| Compound | Case | Functional | Remark | Defect level (+1/0) measured from the valence band edge of monoclinic HfO2 [eV] | Defect level (0/-1) measured from the valence band edge of monoclinic HfO2 [eV] |
|---|---|---|---|---|---|
| an O vacancy with added Cl near the interface of monoclinic HfO2(001) on amorphous SiO2 | 0.2 Å into the monoclinic HfO2 from interface 1 | DFT (r2SCAN) | one site in one model; a metastable level in HSE06; the defect moves or rebonds away from this site; includes a wider rearrangement of the stack; its depth differs with its charge; the same calculation in HSE06 missed its lab check | 3.97 | 3.15 |